{"compound": "Np3LiK2S8", "space_group": "P1, no. 1", "method": "r²SCAN+rVV10", "total spin mag. moment incl. SO coupling [μB per formula unit]": 7.62}